First-principles data

r2SCAN predicts that neutral V_Pt (14-fold site) in Ni4Pt3Ge4 (P3m1, no. 156) (33-atom supercell, elemental reference states) has a defect formation energy of 0.75 eV.
PBEsol predicts that Al3PAs2 (C2) has a mean electron mass of 0.30 electron masses.